## bare TiN(100) versus amorphous SiO2 with 4.1 OH per nm², initial uptake of tricarbonyl(trimethylenemethane)ruthenium after the inhibitor benzotriazole (100 Pa; a layer with a one-molecule gap in each cell wherever it stays), precursor pressure of 10 Pa
transition-state theory on optB88-vdW//r²SCAN+rVV10 (no better than guessing on published processes) results
remark: r2SCAN+rVV10 missed its lab check on sticking probabilities; first steps on ideal surfaces, not a film's selectivity; one patch of a glass that a learned potential made; the reference surface relaxed to a lower form; the slab has a lower form; this approach missed its lab check on selectivity; uptake on SiO2 may be too low; uptake on TiN(100) is rough
log₁₀ of the uptake selectivity ratio, TiN(100) over SiO2, at 150 °C: -32.9
log₁₀ of the uptake selectivity ratio, TiN(100) over SiO2, at 250 °C: -21.0